DFT results

Q: What does r2SCAN+rVV10 give for holmium-doped ZrO$_2$ in the polar Pca2_1 phase, Ho on 12.5% of cation sites with compensating V_O on 3.12% of O sites (relaxed lattice parameters and positions (zero stress), one Zr$_{28}$Ho$_4$O$_{62}$ SQS, no configurational averaging) (remark: a more distorted form of the stress-free polar phase is lower)?
A: The mean Bader charge of Ho is 2.21 e, the mean Bader charge of Zr is 2.68 e and the mean Bader charge of O is -1.35 e.